r²SCAN+rVV10 gives MgSnGeTe3 (#156) a net spin moment of 0.0 Bohr magnetons per atom.
r²SCAN+rVV10 gives MgAlF5 (C2/c) a formation energy from the elements of -3.8 eV per atom.